First-principles data

Sr8RuMn3O16 (space group I4/mmm) by PBE+U → largest atomic spin magnetic moment 3.560 Bohr magnetons
Ga2AlAs3 (space group Imm2), uniaxially strained by +1.6% along [010] by GGA-PBE (remark: doubtful) → ⟨ε∞⟩ 13.82, isotropically averaged refractive index n(λ → ∞) 3.717
Au2AgCu (space group Fm-3m) by EAM (force field) → C11 105.8 GPa, C12 132.0 GPa, C44 48.51 GPa
Sr3HfTiO7 (space group I4mm), +2% biaxial strain in the (110) plane by r²SCAN → hole effective mass (harmonic mean over directions) 1.489 m₀, total energy per atom referenced to zero strain 9.241 meV per atom, direction-averaged in-plane stress σip (positive for tension) 5.380 GPa
Y2Sc3InN6 (space group C2/m) by GW (G₀W₀@PBEsol) → computed direct band gap 2.236 eV
Nb2WMoO8 (space group C2/m) by GGA-PBE → DOS within ~0.4 eV of EF 0.454 states/eV per atom, spin polarization near EF -3.54 %, largest atomic spin magnetic moment 0.499 Bohr magnetons
TaNb3As2P2 (space group Pmm2) by r²SCAN → maximum first-shell bond length around phosphorus 2.570 angstrom
NbTaC2 (space group P4/mmm) by GGA-PBE → Debye temperature from elastic constants 649.2 K
NiCuAl2 (space group P4/mmm), (100) biaxial strain, ε = +1% by r²SCAN → mean atomic volume 12.4 Å³/atom
MnOsPtGa (space group R3m), uniaxially strained by +1.5% along [0001] by PET-OMat-S (machine-learned potential) → total energy per atom referenced to zero strain 2.620 meV per atom, uniaxial normal stress (compression negative) 3.828 GPa
CoNi2Cu3 (space group Pmmm), uniaxially strained by -1% along [010] by GGA-PBE → maximum first-shell bond length around copper 2.620 angstrom, avg. transverse strain εT 0.412 %
zirconium oxide (ZrO2) (space group P4_2/nmc), uniaxially strained by +2% along [110] by GLLB-SC (remark: doubtful) → hole effective mass (harmonic mean over directions) 1.499 m₀
La2BiAlO6 (space group P-6m2), on the lattice of La2YAlO6 by GGA-PBE → hole effective mass (harmonic mean over directions) 1.089 m₀
TiPd5 (space group F-43m) by r²SCAN → DOS within ~0.2 eV of EF 0.731 states/eV per atom
Rb2AgInBr6 (space group Fm-3m) by GGA-PBEsol → mean atomic volume 32.0 Å³/atom
Sn2CGe (space group P-4m2) by PET-OMAD-S (machine-learned potential) (remark: without LO-TO splitting) → highest Γ-point phonon frequency 485 cm^-1
nickel disilicide (NiSi2) (space group Fm-3m), (001) biaxial strain, ε = -0.75% by GGA-PBE → lowest q = 0 optical phonon frequency ν_opt (minus sign if imaginary) 297.8 cm^-1
InTe (space group P63/mmc) by MACE-MPA-0+D3(BJ) (machine-learned potential) (remark: without LO-TO splitting) → highest Γ-point phonon frequency 197 cm^-1
hafnium dioxide (HfO2) (space group P4_2/nmc) by GGA-PBEsol → length of lattice vector a 3.552 angstrom, c lattice constant 5.131 angstrom, crystallographic density Dx 10.80 g cm⁻³, mean nearest-neighbor separation 2.057 angstrom, d_min(O–first shell) 2.057 angstrom, maximum first-shell bond length around oxygen 2.057 angstrom [experiment: HfO2 (tetragonal, P42/nmc): density 10 g/cm³ (high-temperature form)]
AgCoAl (space group I4mm), (001) biaxial strain, ε = +1.5% by MACE-MPA-0 (machine-learned potential) → total energy per atom referenced to zero strain 2.069 meV per atom, direction-averaged in-plane stress σip (positive for tension) 1.534 GPa
HgPbSTe (space group R3m), fixed CdPbSTe cell by LDA (remark: without LO-TO splitting) → highest Γ-point phonon frequency 187 cm^-1
Co2Pd (space group P-3m1) by LDA (VWN) → DOS within ~0.2 eV of EF 0.868 states/eV per atom, ⟨vF⟩ 3.785 10⁵ m/s, spin polarization near EF -58.01 %, largest atomic spin magnetic moment 1.760 Bohr magnetons
GaAlN2 (space group P3m1), (0001) biaxial strain, ε = +1.5% by PET-MAD-S 1.6 (machine-learned potential) (remark: without LO-TO splitting) → highest Γ-point phonon frequency 705 cm^-1
Hg2SeTe (space group R3m) by r²SCAN → mean atomic volume 32.5 Å³/atom